First-principles data

Formula & Space group & System & Theory & Remark & Result \\
\hline
interstitial W in amorphous Al3O3N & - & charge +1, Fermi level at the gap centre, ⟨lowest-energy site⟩ averaged over the simulation cells & PBEsol on r2SCAN geometries & not checked against measurements; a learned potential made the glass & solution energy (against bulk W) 4.73 eV; solution energy (against a free W atom) -4.42 eV \\
interstitial Ag atom in organosilicate glass (SiCOH) with a single methyl group per Si & - & q = 0, average of the lowest-energy sites of the cells & DD-PBE0 on r2SCAN geometries & not checked against measurements; the glass is a bond-switching model & solution energy (against a free Ag atom) 0.14 eV \\
NNb2 & P-31m, #162 & chlorine trapped by the nitrogen vacancy, energetically preferred N site, Cl adjacent to 6 Nb, includes forming the vacancy, Cl2 gas as the chlorine source, removed atom going to pure nitrogen & r²SCAN & not checked against measurements & solution energy (without zero-point energy) 5.07 eV; solution energy (with zero-point energy) 5.12 eV \\
CZr & Fm-3m, #225 & silicon at the carbon position, chemical potentials bounded by the elemental phases or spontaneous vacancy formation, competing compounds not considered & r²SCAN & not checked against measurements & solution energy (Zr-rich, Si from bulk Si) 1.62 eV; solution energy (C-rich, Si from bulk Si) 2.77 eV \\
Mo3Al & Pm-3n & Y on Mo's site, rich limits set by the pure elements or spontaneous vacancies, ignoring other compounds & r²SCAN & not checked against measurements & solution energy (Mo-rich, Y from bulk Y) 2.15 eV; solution energy (Al-rich, Y from bulk Y) 1.81 eV \\
Al3Ni2 & P-3m1, #164 & fluorine trapped by the aluminum vacancy, vacancy-trapped F, energetically preferred among inequivalent Al sites, 2 Al nearest neighbours, plus one Ni atom transferred from its own site to an Al site, vacancy creation counted, F source HF with H2 evolved, extracted Al to the pure element & r²SCAN & not checked against measurements & solution energy (without zero-point energy) 2.68 eV; solution energy (with zero-point energy) 2.62 eV \\
a-SiOₓ (x = 1.5, Si44O66 model) & - & one N2 molecule, most stable site in a single supercell, center 3.11 Å from the nearest unperturbed host atom, shortest guest–host distance d(N–O) = 3.08 Å & r2SCAN+rVV10 & not checked against measurements; the glass is a bond-switching model & solution energy (from the free gas, negative if bound) -0.27 eV; zero-point correction to the solution energy 0.02 eV \\
MoSi2 & I4/mmm & Zr on Mo's site, rich limits set by the pure elements or spontaneous vacancies, ignoring other compounds & r²SCAN & not checked against measurements; may not be converged with the cell's size & solution energy (Mo-rich, Zr from bulk Zr) 1.33 eV; solution energy (Si-rich, Zr from bulk Zr) -0.08 eV \\
AlCTa2 & P6_3/mmc, #194 & tin at the tantalum position & r²SCAN & not checked against measurements & solution energy (against bulk Sn and bulk Ta) 4.03 eV \\
B2Nb & P6/mmm, #191 & fluorine trapped by the boron vacancy, 1 B in the F coordination shell, counting B vacancy formation relative to pure B, F supplied by HF with loss of H2 & PBEsol on rescaled r2SCAN geometries & not checked against measurements; the real crystal is probably full of vacancies, unlike this ideal one & solution energy (without zero-point energy) 4.45 eV; solution energy (with zero-point energy from r2SCAN) 4.41 eV \\
IrSi & Pnma, #62 & molybdenum at the silicon position & PBEsol on r2SCAN geometries & not checked against measurements & solution energy (against bulk Mo and bulk Si) 2.77 eV \\
TiB2 & P6/mmm & interstitial Ta & RPBE on r2SCAN geometries & not checked against measurements; may not be converged with the cell's size; it pushes an atom of Ti off its site & solution energy (against bulk Ta) 11.31 eV \\
Si2Ti & Cmcm, #63 & iodine trapped by the silicon vacancy, most favorable of the nonequivalent Si sites, I surrounded by 4 Ti and 8 Si, counting the cost of creating the vacancy, I supplied by HI with H2 evolution, Si chemical potential from its elemental phase & r2SCAN+rVV10 on rescaled r2SCAN geometries & not checked against measurements & solution energy (without zero-point energy) 4.11 eV; solution energy (with zero-point energy from r2SCAN) 4.13 eV \\
TiTaN2 & I41/amd & interstitial Au, an ordered alloy & PBEsol on r2SCAN geometries & not checked against measurements; it pushes an atom of N off its site & solution energy (against bulk Au) 10.66 eV \\
CTa2 & P-3m1, #164 & cadmium at the carbon position & PBEsol on r2SCAN geometries & not checked against measurements & solution energy (against bulk Cd and diamond) 9.33 eV \\
an extra Ir atom in amorphous CaMgSi2O6 & - & charge -1, Fermi level at mid-gap, mean over cells' lowest sites & HSE06 on r2SCAN geometries & not checked against measurements; a learned potential made the glass & solution energy (against a free Ir atom) -2.04 eV \\
RuSi & Pm-3m & La on Si's site, rich limits set by the pure elements or spontaneous vacancies, ignoring other compounds & optB86b-vdW on r2SCAN geometries & not checked against measurements & solution energy (Ru-rich, La from bulk La) 2.20 eV; solution energy (Si-rich, La from bulk La) 2.80 eV \\
Si3Ti5 & P6_3/mcm, #193 & cadmium at the silicon position, chemical potentials bounded by the elemental phases or spontaneous vacancy formation, competing compounds not considered & r²SCAN & not checked against measurements & solution energy (Ti-rich, Cd from bulk Cd) 0.83 eV; solution energy (Si-rich, Cd from bulk Cd) 3.00 eV \\
interstitial Sn in amorphous TiB2 & - & geometry-optimized from the largest cavities, site average & r²SCAN & not checked against measurements; a learned potential made the glass; an estimate, as the glass settled further at some sites; the glass settled further at some sites & solution energy (against bulk Sn) 1.55 eV \\
interstitial V in amorphous WSi2 & - & geometry-optimized from the largest cavities, site average & r²SCAN & not checked against measurements; a learned potential made the glass & solution energy (against bulk V) -0.70 eV \\
extra lanthanum atom in a low-density model of amorphous SiO2 & - & q = 0, average of the lowest-energy sites of the cells & DD-PBE0 on r2SCAN geometries & not checked against measurements; the glass is a bond-switching model & solution energy (against a free La atom) -2.97 eV \\
NV & P-6m2, #187 & silver interstitial defect & r²SCAN & not checked against measurements; it pushes an atom of V off its site & solution energy (against bulk Ag) 15.36 eV \\
interstitial Rh in amorphous W2N & - & geometry-optimized from the largest cavities, site average & r²SCAN & not checked against measurements; a learned potential made the glass; the glass settled further at some sites; an estimate, as the glass settled further at some sites & solution energy (against bulk Rh) -0.07 eV \\
NiSi2 & Fm-3m, #225 & calcium at the nickel position, chemical potentials bounded by the elemental phases or spontaneous vacancy formation, competing compounds not considered & PBEsol on r2SCAN geometries & not checked against measurements & solution energy (Ni-rich, Ca from bulk Ca) 5.42 eV; solution energy (Si-rich, Ca from bulk Ca) 4.07 eV \\